r2SCAN+rVV10 predicts that an O atom (in a molecule with no bond to the surface; bonded to C and Si; accepting an H bond from O; one of 3 alike) of intact adsorbed SiMe(OMe)3 on silanol-terminated SiO2 (α-cristobalite, (101) face) with 4.9 single ≡Si–OH sites per nm² (adsorption density 0.61 nm⁻²) has an oxygen–carbon bond length of 1.44 Å, an oxygen–silicon bond length of 1.64 Å, a H···acceptor distance of the hydrogen bond accepted from O of 1.76 Å and a height along the surface normal, measured from the adsorbate-free slab's topmost heavy atom of 1.4 Å.

DFT-r2SCAN predicts that SrF2 (Fm-3m) (fluorite phase, (111)[11-2] shear deformation with the remaining strain components free to relax) (remark: this method missed its lab check; in r2SCAN an instability sets in before the peak) has an ideal shear strength τ_max (first peak of true stress vs. strain) of 10.7 GPa and a τ_ideal/G of 0.288.

DD-r2SCAN predicts that substitutional Si on the Hf site in HfO2 (Pca2_1) (total magnetic moment 0 μB for q = 0 and 1 μB for q = -1, metastable configuration at q = 0) (remark: other motions may carry the capture; the carrier changes its orbital on the way; from an extrapolated curve; such barriers missed their lab check, and real ones can be far lower) has a Marcus barrier for hole capture in charge state -1 of 1.15 eV.

DFT-r2SCAN gives N on S's site next to N on S's site in 2H-WS2 (P63/mmc) (2H polytype, at the measured lattice, charge 0, Cs symmetry, local vibrational mode: the highest of 8, shared by the defect's N and N) a mode kinetic energy fraction on the second of the defect's two N atoms of 0.47, a fraction of the mode's kinetic energy on one of the two N atoms of the defect of 0.45 and a polar angle θ of the displacement relative to c (other N of the two in the defect) of 19 °.

harmonic transition-state theory on r2SCAN+rVV10//rev-vdW-DF2 predicts that the reaction Al(CH3)2Cl* → Al(CH3)2* + Cl* on Al-terminated NiAl(100) (remark: the same calculation in rev-vdW-DF2 missed its lab check on barriers; it probably has a faster way to split) has a log10(k_f/s⁻¹) at 200 °C of 10.8, a log10(k_f/s⁻¹) at 300 °C of 11.2, a log10(k_f/s⁻¹) at 400 °C of 11.4, a log10(k_rev/s⁻¹) at 300 °C, per site at unit coverages of 8.8 and a log10 γ at 300 °C, γ = reaction probability per gas-surface collision of 0.0.

DFT-HSE06 gives H interstitial in amorphous In-Sn-Zn-O (In:Sn:Zn = 3:1:2) (145-atom supercell, sample 6) (remark: a learned potential made the glass; not checked against measurements; the RPA puts such levels lower in energy) an E_CBM − ε(+1/-1) for the lowest-energy site at each q (hydride only at q = -1) of -1.16 eV and a +1/-1 transition level depth below the conduction band edge, from the global-minimum site of each charge state of -0.90 eV.

DFT-r2SCAN gives the Al–S complex (Al_{Si}–S_{Si}) in diamond cubic Si (total magnetization (μB): 0 for q = +1, 1 for q = 0) (remark: such values missed their lab check) a ΔE_rel at q = +1, initial geometry q = 0 of 0.18 eV, a S (q = +1, from the q = 0 geometry) of 6.6, an effective phonon energy ħΩ in charge state +1, along the +1/0 configuration coordinate of 27 meV, a ΔE_rel at q = 0, initial geometry q = +1 of 0.03 eV, a S (q = 0, from the q = +1 geometry) of 2.4 and an effective phonon energy ħΩ in charge state 0, along the +1/0 configuration coordinate of 14 meV.

RPBE//rev-vdW-DF2 gives Al(dmap)I adsorbed on Al/Cu-terminated η2-CuAl(001) (axes b < c < a) (dmap: 1-dimethylamino-2-propoxide) (remark: the same calculation in rev-vdW-DF2 missed its lab check) a formation energy from Al(s), CH4(g), H2O(g), NH3(g), HI(g) and H2(g) of 2.85 eV.

r2SCAN+rVV10 predicts that SiH3(NiPr2) on clean Al(111) (molecular adsorption, coverage 0.91 nm⁻²) (remark: some Bader basins are ill defined) has a sum of the net atomic Bader charges over the adsorbate of -0.09 e.

DFT-HSE06 predicts that the S–vacancy complex (S_{N}–v_{Al}) in wurtzite AlN (charge +1, spin 3/2, about Cs symmetry, nucleus: Al with 4 N at 1.88 to 1.89 Å, 1.88 Å from the atom with the most spin, mean of 2 alike, the lower in isotropic coupling's size of 2 such) (remark: the ground state is unsure; the isotropic part lacks core polarization) has a smallest-magnitude principal value of the ²⁷Al hyperfine tensor of -8.79 MHz, an intermediate-magnitude principal value of the ²⁷Al hyperfine tensor of -9.53 MHz and a principal ²⁷Al hyperfine coupling of largest magnitude of -9.90 MHz.

r2SCAN ΔSCF on r2SCAN+rVV10 geometries predicts that a C atom (bonded to 4 C) of intact adsorbed tBuCOOH on pristine cobalt (0001) substrate (adsorption density 1.19 nm⁻²) (remark: not checked against measurements) has an initial-state part of the C 1s shift (relative to C bonded to 4 C in gaseous tBuCOOH, after adding the adsorbate-free surface's work function) of 1.57 eV.

DFT-r2SCAN predicts that the F-N pair (F off-centre on a vacant Ru site and interstitial N) in Ru (P6_3/mmc) (supercell of 96 sites, d(F–N) = 3.54 Å, no host neighbors in common, CN(F–Ru) = 3, CN(N–Ru) = 6) (remark: not checked against measurements; may include binding to the vacancy beside F; the interaction reaches far, so further shells and periodic images may matter) has a binding energy E_b (positive values indicate an attractive interaction) of 0.390 eV.